Simulation summary

PET-OMAD-S (machine-learned potential) run on LiNbS3 (Amm2) finished: energy of formation = -0.82 eV/atom
MS-B86bl run on Ni2PtPdGe2 (P4mm, tetragonal) (remark: doubtful: it includes the strain energy of another functional's geometry) finished: energy of formation = -0.48 eV/atom
DFT-LDA run on MgCdSi2As4 (I-4) finished: energy of formation = -0.20 eV/atom
PET-OMAD-S (machine-learned potential) run on LaZrSi (P4/nmm) finished: energy of formation = -0.60 eV/atom
GGA-PBEsol run on SrRuSn3 (I4mm) finished: energy of formation = -0.38 eV/atom
vdW-DF3-opt2 run on HfTi3Ge2 (I4mm) finished: energy of formation = -0.65 eV/atom
MACE-MPA-0+D3(BJ) (machine-learned potential) run on Zn2CdMgS4 (I-42m, tetragonal) finished: energy of formation = -0.97 eV/atom
DFT-LDA run on RhFe2Ta (I4/mmm, tetragonal) (remark: doubtful: it includes the strain energy of another functional's geometry) finished: energy of formation = -0.14 eV/atom
MACE-MPA-0+D3(BJ) (machine-learned potential) run on In3Zn3AsP2Te3 (Cm, monoclinic) finished: energy of formation = -0.28 eV/atom
HSE run on Y2AgSn (Amm2) finished: energy of formation = -0.62 eV/atom
AM05 run on Al4InP3Sb2 (R3m, rhombohedral) (remark: doubtful: it includes the strain energy of another functional's geometry) finished: energy of formation = -0.24 eV/atom
GGA-PBEsol run on CuHg2InSe4 (Cm) finished: energy of formation = -0.28 eV/atom
DFT-LDA run on Pb3Sn5Si2 (Cm, monoclinic) finished: energy of formation = 0.17 eV/atom
r2SCAN+SOC run on Cd2Rb2SSe2 (C2/m, monoclinic) (remark: doubtful: it includes the strain energy of another functional's geometry) finished: energy of formation = -1.08 eV/atom
r²SCAN run on Zn2Cd2SSe3 (Amm2, orthorhombic) finished: energy of formation = -0.81 eV/atom
PET-OMAD-S (machine-learned potential) run on SnSi5 (P3m1) finished: energy of formation = 0.10 eV/atom